tetragonal Cs2PdTl2 (102) surface (I4/mmm, #139) | r2SCAN+rVV10 | E_surf 0.3 J m-2